Simulation summary

At the r2SCAN on r2SCAN+rVV10 geometries level, a surface Mo atom (bonded to H, O and 10 Mo, and to C of the adsorbate; 1.0 Å below the adsorbate-free surface's top heavy atom) beside intact adsorbed AlEt3 on p(2×1)-O/Mo(110) (0.5 ML, threefold hollow) (coverage 0.89 per nm²) (remark: at best metastable, as a reacted form is lower) shows a Bader charge of Mo (ground state) of 0.46 e and a Bader charge of Mo (with the core hole, counting its charge) of 0.02 e.